When a neutral Au vacancy (site 2 of 4) in Au7CuSn8 in P-3m1 (48-atom cell) is calculated with LDA, the electronic DOS in a window of about ±0.4 eV centered on the Fermi energy is 0.367 states/eV per atom.
We ran HISS on the (11-20) facet of MgPbSnS<sub>3</sub> (magnesium lead tin sulfide) in P3m1, trigonal (d<sub>slab</sub> = 9.9 Å) and found that its theoretical minimum direct energy gap is 1.297 eV.
When La3CuO6 in P2/m is calculated with MACE-MPA-0+D3(BJ) (machine-learned potential), the Hill-averaged shear modulus G<sub>H</sub> is 47.99 GPa, the Young's modulus E in the Hill approximation is 127.6 GPa, the VRH Poisson's ratio is 0.330, the polycrystalline longitudinal sound velocity is 5.427 km/s, the isotropic aggregate V<sub>S</sub> is 2.734 km/s and the Debye temperature (elastic) is 370.9 K.
When Nb substituting for Mo in Zr2MoRh in P4/mmm (1 in 8) is calculated with HSE06, the electronic DOS in a window of about ±0.4 eV centered on the Fermi energy is 0.630 states/eV per atom.
We ran r²SCAN on the Ni-Co-Cu-Al compound Ni<sub>2</sub>Co<sub>5</sub>CuAl<sub>8</sub> in Amm2, orthorhombic and found that its average distance d<sub>avg</sub> from Co to the 8 nearest atoms is 2.467 Å.
When Ti4FePd3 in P4/mmm is calculated with LDA, the electronic DOS in a window of about ±0.2 eV centered on the Fermi energy is 1.076 states/eV per atom.
We ran HSE06+D3 on a sheet of TiS3 in Cmcm (1 layer) and found that its theoretical band gap E<sub>g</sub> is 1.10 eV. When bulk TiS3 (P21/m) is measured, the band gap is 1.3 eV.
We ran r2SCAN+rVV10 on the (10-10) facet of Ni-Cu-Zn compound NiCu<sub>2</sub>Zn<sub>3</sub> in P-3m1, trigonal (d<sub>slab</sub> = 3.5 Å) (remark: doubtful) and found that its electronic DOS in a window of about ±0.2 eV centered on the Fermi energy is 0.386 states/eV per atom.
When a tantalum substitutional on magnesium (TaMg) in orthorhombic magnesium metasilicate perovskite (1-in-8 replacement) is calculated with r²SCAN (remark: doubtful: it includes the strain energy of another functional's geometry), the substitution energy E<sub>sub</sub> is 8.45 eV.
When the Zr-Mn-Au compound Zr<sub>6</sub>MnAu in Cmmm, orthorhombic is calculated with r²SCAN, the volume per atom is 20.5 Å3/atom.
When a hafnium substitutional on potassium (HfK) in potassium metaniobate in Pm, monoclinic (1-in-6 replacement) is calculated with mBEEF (remark: doubtful: it includes the strain energy of another functional's geometry), the substitution energy E<sub>sub</sub> is 0.73 eV.
When Zr2TaNbTe8 in P-3m1 is calculated with vdW-DF-C09, the electronic DOS in a window of about ±0.4 eV centered on the Fermi energy is 0.515 states/eV per atom.
When a copper substitutional on nickel (CuNi) (next to 5 Ge, 3 Ni, 1 Pd and 1 Si) in ordered PdNiGe<sub>1.25</sub>Si<sub>0.75</sub> in Pm, monoclinic (1-in-8 replacement) is calculated with BEEF-vdW (remark: doubtful: it includes the strain energy of another functional's geometry), the substitution energy E<sub>sub</sub> is 0.98 eV.
When an aluminum substitutional on nickel (AlNi) in ZrNiSi<sub>2</sub> (zirconium nickel silicide) in Cmcm, orthorhombic (1-in-8 replacement) is calculated with SOGGA (remark: doubtful: it includes the strain energy of another functional's geometry), the substitution energy E<sub>sub</sub> is 3.33 eV.
We ran MACE-MPA-0 (machine-learned potential) on ZrRuIrRh in Pmmm and found that its mixing energy relative to ZrRuIr<sub>2</sub> and ZrRuRh<sub>2</sub> in the P4/mmm structure is -1.107 meV per atom.
When the neutral scandium vacancy (Vac<sub>Sc</sub>) (site 2 of 2) in Sc<sub>2</sub>TiVO<sub>6</sub> (scandium titanium vanadium oxide) in R3, rhombohedral (40 atoms per supercell) is calculated with GGA-PBEsol (remark: not the ground state), the total spin magnetic moment of the cell is 9 μ_B and the largest local magnetic moment (spin contribution) is 1.473 μ_B.